DFT results

| formula | symmetry | case | theory | remark | result |
|---|---|---|---|---|---|
| diamond cubic Si | Fd-3m | Sb on Si's site next to interstitial Cl, net spin 1 μB at charge +1 and 0 μB at charge 0, in a metastable form at charge 0 | r²SCAN | one charge is never the lowest (negative U); the pair isn't bound at some charges; one vibration describes it poorly; from an extrapolated curve; such barriers missed their lab check, and real ones can be far lower | height of the crossing point above the initial-state minimum in the configuration coordinate diagram, electron capture at q = +1 0.06 eV; electron capture barrier from Marcus theory (initial charge state +1) 0.00 eV; Marcus hole-capture barrier, q = 0 0.12 eV |
| the gas-phase dissociative electron attachment e⁻ + MoSF2 → MoSF + F⁻ | - | - | CCSD(T)//ωB97X-D3(BJ) | not checked against measurements; some of this molecule's thresholds have a large triples correction | thermodynamic energy threshold E_thr at 0 K 1.94 eV |
| adsorbate-free W (110) facet | - | surface W atom (bonded to H and 10 W; level with the adsorbate-free surface's top heavy atom; one of 2 alike) beside reacted Hf(NMe2)4 (split into C8H23HfN4 (on W) and H (on W)), θ = 0.88 nm⁻² | r2SCAN on r2SCAN+rVV10 geometries | other products may be lower | ground-state partial charge on W from Bader analysis 0.11 e; atoms-in-molecules (AIM) charge on W with the core vacancy present and its charge counted -0.48 e; spread of the W 4f7/2 initial-state shifts across like atoms (highest minus lowest) 0.05 eV |
| H at an interstitial site in amorphous In-Ga-Zn oxide (In:Ga:Zn = 2:1:2 at. ratio) | - | avg. over sites | DD-PBE0 + transition-state theory with r2SCAN prefactors | a learned potential made the glass; not checked against measurements | lg(k/s⁻¹) of the lowest-barrier H⁺ hop to a different O at 100 °C, charge state +1 3.8; lg(k/s⁻¹) of the lowest-barrier H⁺ hop to a different O at 250 °C, charge state +1 6.5; lg(k/s⁻¹) of the lowest-barrier H⁺ hop to a different O at 400 °C, charge state +1 7.9 |
| substitutional F on the O site in amorphous In-Ga-O (In:Ga = 1:1) | - | O site, originally CN = 3 with r(O–In) = 2.05, 2.06, 2.09 Å, E_C − E_F = 0, w.r.t. ½F2 and ½O2 | HSE | a learned potential made the glass; not checked against measurements; one site in one model | ΔE_f (charge +1) -0.78 eV |
| the aqueous cleavage of the B-O bond of BF2-OSi(OH)3 (a cluster model of borosilicate glass) by water (helped by H3PO4) | - | 3 further explicit waters, etchant at 1 mol/L, associative path | r2SCAN-D4/SMD//B3LYP-D4 | this method missed its lab check; the change with temperature is unreliable | decadic logarithm of the Eyring–Polanyi rate per bond in s⁻¹ at 80 °C with etchant at 1 mol dm⁻³ 6.7; decadic logarithm of the Eyring–Polanyi rate per bond in s⁻¹ at 160 °C with etchant at 1 mol dm⁻³ 8.1 |
| splitting by H3PO4, with water as the solvent, of the Si–O bond in the SiH(SiH3)2-OH cluster used to model silicon | - | explicit solvation by 3 extra waters, 1 molar etchant, direct channel, not via an adduct | LC-ωPBE-D3(BJ)/SMD//B3LYP-D4 | this method missed its lab check; the change with temperature is unreliable | decadic logarithm of the Eyring–Polanyi rate per bond in s⁻¹ at 80 °C with etchant at 1 mol dm⁻³ 3.2; decadic logarithm of the Eyring–Polanyi rate per bond in s⁻¹ at 160 °C with etchant at 1 mol dm⁻³ 3.2 |
| SiMe3(OH) adsorbed on β-Si3N4(0001) with 6.0 NH2 and 6.0 NH per nm² | - | coverage 0.67 × 10¹⁴ cm⁻², molecular state | r2SCAN+rVV10 | - | adsorbate net charge from Bader analysis -0.05 e; vacuum level shift ΔE_vac due to adsorption 0.19 eV |
| Al2O3 | R-3c, no. 167 | cleavage along the (10-11) plane, corundum prototype, both fracture faces ending in O planes originally 0.44 Å apart | r²SCAN | - | energy per unit area to pull the two half-crystals rigidly apart by 0.15 Å 0.264 J/m2; energy per unit area to pull the two half-crystals rigidly apart by 0.3 Å 0.878 J/m2; energy per unit area to pull the two half-crystals rigidly apart by 0.45 Å 1.646 J/m2; energy per unit area to pull the two half-crystals rigidly apart by 0.51 Å 1.968 J/m2; energy per unit area to pull the two half-crystals rigidly apart by 0.6 Å 2.451 J/m2; energy per unit area to pull the two half-crystals rigidly apart by 0.8 Å 3.466 J/m2 |
| the Σ29 (520)[001] symmetric tilt grain boundary in CsCl-type IrAl | - | - | RPBE | not checked against measurements | W_sep 2.95 J/m2 |
| ZnGaInO4 | P2/m, no. 10 | Al-N pair (Al_Zn–N_O), Ga and Zn ordered in rows, charge +1, spin 1/2, on the O site with 2 Ga and 2 Zn at a mean 2.03 Å, about Cs symmetry, nucleus: Al with 4 O at 1.79 to 2.22 Å and 1 N at 1.91 Å, part of the defect, 1.91 Å from the atom with the most spin | PBEsol on HSE06 geometries | the isotropic part lacks core polarization | isotropic component of the aluminum-27 hyperfine interaction -28.8 MHz; b(²⁷Al) = (A_∥ − A_iso)/2 0.85 MHz |
| elementary step CH3OH* → CH3O* + H* on CO-covered Rh(111) with 9.9 preadsorbed CO per nm² | - | in-plane cell area 1.01 nm² | r2SCAN+rVV10//rev-vdW-DF2 | the same calculation in rev-vdW-DF2 missed its lab check on clean surfaces' barriers; the barrier may be too high, as the path starts above the reactants' lowest state; the slab's lower magnetic state isn't used | activation energy from the adsorbed reactant 1.43 eV; activation energy of the reverse reaction from the separately adsorbed products 1.09 eV; transition-state level on the energy profile, with the gas-phase reactant as zero 0.44 eV; TS energy shift, covered minus clean surface, gas-referenced 0.41 eV |
| antipolar orthorhombic (Pbca) ZrO2 with Y on 6.25% of the cation sites and compensating vacancies on 1.56% of the O sites, with the dopants filling adjacent cation planes in turn, normal to the polar phase's c axis | - | unstrained Zr30Y2O63 supercell | GGA-PBEsol | - | shortest lattice parameter of the pseudocubic cell 5.039 Å; intermediate edge length of the pseudocubic cell 5.098 Å; longest pseudocubic lattice parameter 5.255 Å |
| methylated amorphous SiO2 (a model of SiOCH), with 2.8 Si-CH3 and 1.4 OH per nm² | - | reaction O-H* + MoO2Br2 → O-MoOBr2(OH)*, 1.45 nm² cell | ωB97M-V//r2SCAN+rVV10 | not checked against measurements; one patch of a glass that a learned potential made; the slab may have a lower form | reaction energy from the separated reactants to the adsorbed products -0.39 eV |
| gaseous InC11H29OSi2, the monomer of In2(CH2SiMe3)4(OiPr)2 (CH2SiMe3 has SMILES C[Si](C)(C)[CH2-]) | - | from the crystal with space group P-1, 2 formula units per primitive cell | rev-vdW-DF2 | - | permanent electric dipole moment (μ) 2.28 D |
| SnBa | Cmcm, no. 63 | relaxed using the r2SCAN functional, c the shortest axis and b the longest | r2SCAN+SOC + Boltzmann transport with a constant mean free path | the same calculation in r2SCAN missed its lab check; the mean Hall coefficient's sign depends on the scattering that is assumed; so anisotropic that a polycrystal's value can lie far from the mean | ordinary Hall coefficient R_0 at 295 K in a weak field parallel to a (negative for electron-like carriers) -53.0 ×10⁻¹⁰ m³/C; ordinary Hall effect (OHE) coefficient in a weak b-axis magnetic field at 295 K (negative for electrons) 35.9 ×10⁻¹⁰ m³/C; ordinary weak-field Hall coefficient at 295 K with the field along the c axis (negative for electron-like carriers) -48.8 ×10⁻¹⁰ m³/C; directionally averaged low-field Hall coefficient R_0 at T = 295 K -22.0 ×10⁻¹⁰ m³/C |